Computed values

We ran DFT (PBE) on AlGaInN3 (No. 8) (uniaxial strain ∥ [100]: +1%) (remark: doubtful) and found that its hole effective mass (harmonic mean over directions) is 0.455 m0.
When ordered GaP0.8As0.2 (No. 119) is calculated with LAK, the hole effective mass (harmonic mean over directions) is 0.249 m0.
We ran DFT (PBE) on O9Pb3SnTi2 (No. 8) (+1.5% biaxial strain parallel to (001)) and found that its hole effective mass (harmonic mean over directions) is 0.716 m0, its energy relative to the unstrained structure is 2.680 meV per atom and its average in-plane stress (σ_xx + σ_yy)/2 (tensile > 0) is 2.174 GPa.
When matlockite-type BaFCl (P4/nmm) (at 2 GPa) is calculated with DFT-LDA, the hole effective mass (harmonic mean over directions) is 1.244 m0.
We ran DFT (PBE) on ordered Hg0.25Zn0.75S (No. 156) (-1.5% biaxial strain parallel to (0001)) and found that its hole effective mass (harmonic mean over directions) is 0.422 m0, its energy relative to the unstrained structure is 3.929 meV per atom and its average in-plane stress (σ_xx + σ_yy)/2 (tensile > 0) is -1.812 GPa.
When ordered Ga0.75Al0.25N (No. 8) (at the lattice parameters of In3AlN4) is calculated with r2SCAN meta-GGA, the hole effective mass (harmonic mean over directions) is 0.297 m0.
We ran DFT (PBE) on ordered Hg0.5Cd0.5S (No. 8) (at the lattice parameters of HgZnS2) and found that its hole effective mass (harmonic mean over directions) is 0.193 m0.
When GaB3N2P2 (Pmm2) (at 8 GPa) is calculated with DFT-LDA (remark: doubtful), the hole effective mass (harmonic mean over directions) is 0.265 m0.
We ran DFT (PBE) on MoO12S3 (No. 148) and found that its hole effective mass (harmonic mean over directions) is 1.512 m0.
When YScAl2N4 (Pmm2) (-4.5% uniaxial strain along [100], other dimensions held) is calculated with r²SCAN+rVV10, the hole effective mass (harmonic mean over directions) is 0.422 m0.
We ran DFT (PBE) on AlB3N4 (No. 156) (under biaxial strain of +2% in the (11-20) plane, other dimensions fixed) and found that its hole effective mass (harmonic mean over directions) is 0.941 m0, its energy relative to the unstrained structure is 12.72 meV per atom and its average in-plane stress (σ_xx + σ_yy)/2 (tensile > 0) is 14.77 GPa.
When ordered Hf0.5Ti0.5O2 (No. 4) (uniaxial strain ∥ [100]: +0.5%) is calculated with DFT (PBEsol) (remark: doubtful), the hole effective mass (harmonic mean over directions) is 2.631 m0.
When P4PdZn (No. 7) (uniaxial strain ∥ [001]: -1%) is calculated with DFT (PBE), the hole effective mass (harmonic mean over directions) is 0.633 m0.
We ran DFT (PBEsol) on ordered Ba0.5Sr0.5Hf0.5Ti0.5O3 (No. 129) (-1.5% biaxial strain parallel to (001)) (remark: doubtful) and found that its hole effective mass (harmonic mean over directions) is 1.279 m0.
We ran DFT-LDA on ordered Zr0.5Ti0.5I4 (No. 3) and found that its hole effective mass (harmonic mean over directions) is 0.475 m0.
We ran DFT (PBE) on GeO6Si2 (No. 5) (uniaxial strain ∥ [001]: +1.5%) (remark: doubtful) and found that its hole effective mass (harmonic mean over directions) is 3.876 m0.
When Hf2O6Sn (No. 164) (at 5 gigapascals) is calculated with DFT (PBEsol), the hole effective mass (harmonic mean over directions) is 0.972 m0.
When ordered ScGa0.5Al0.5O3 (No. 187) (uniaxial strain ∥ [0001]: -1.6%) is calculated with DFT (PBEsol), the hole effective mass (harmonic mean over directions) is 1.075 m0, the energy relative to the unstrained structure is 1.896 meV per atom and the uniaxial stress (tension positive) is -3.295 GPa.
We ran mBJ on titanium(IV) oxide (No. 152) (uniaxial strain ∥ [11-20]: -0.5%) (remark: doubtful) and found that its hole effective mass (harmonic mean over directions) is 2.371 m0. As measured, unstrained TiO2 (anatase, I41/amd) has a hole mass of 0.8 m_e.
We ran TASK on MoSSe (P63mc) (+1.6% uniaxial strain along [1-100]) and found that its hole effective mass (harmonic mean over directions) is 0.706 m0.
When Ta3N5 (Imm2) (+3% biaxial strain in the (001) plane, other dimensions held) is calculated with DFT (PBEsol), the hole effective mass (harmonic mean over directions) is 1.162 m0, the energy relative to the unstrained structure is 35.45 meV per atom and the average in-plane stress (σ_xx + σ_yy)/2 (tensile > 0) is 15.31 GPa.
When ordered PbS0.5Se0.5 (No. 115) is calculated with TPSS (remark: doubtful), the hole effective mass (harmonic mean over directions) is 0.630 m0.
We ran DFT (PBEsol) on SnS2 (Fd-3m) (-1.6% uniaxial strain along [111]) and found that its hole effective mass (harmonic mean over directions) is 0.767 m0, its energy relative to the unstrained structure is 1.586 meV per atom and its uniaxial stress (tension positive) is -1.322 GPa.
We ran GLLB-SC on ordered K0.5Li0.5Br0.5I0.5 (No. 160) (at 1.5 gigapascals) (remark: doubtful) and found that its hole effective mass (harmonic mean over directions) is 0.949 m0.